Computed values

compound & symmetry & case & method & remark & result \\
\hline
Li₃NbS₄ & P4̄3m & - & optB88-vdW & without LO-TO splitting & highest optical phonon frequency at Γ 482 cm⁻¹ \\
GeO₄Zr & Cmmm & - & GGA-PBE & - & theoretical energy band gap 1.30 eV \\
ordered HgS₀.₅Te₀.₅ & P3m1 & +1% biaxial strain in the (0001) plane & DFT-LDA & - & total energy per atom referenced to zero strain 1.424 meV per atom; mean biaxial stress (tension positive) 0.810 GPa \\
Al₂As₅B₂In₄Sb₃ & Pm & - & GGA-PBEsol & - & cell volume per atom 25.5 Å³/atom \\
C₄MoTaZr₂ & C2/m & +3% biaxial strain in the (100) plane & PET-OMat-S (machine-learned potential) & - & cell volume per atom 12.3 Å³/atom \\
Sc2GaAlO6 & P-6m2 & -3% biaxial strain in the (0001) plane & GGA-PBEsol & - & directionally averaged hole effective mass (harmonic mean) 1.235 m_0 \\
NiRu₂ & Fm3̄m & on the lattice of Fe2Ni & GGA-PBEsol & - & average nearest-neighbour interatomic distance 2.336 angstrom; mean bond length between the Ru site and its 4 nearest neighbours 2.336 angstrom \\
AgCu₃O₂ & R3̄m & - & GGA-PBEsol & - & bulk modulus K 89 GPa \\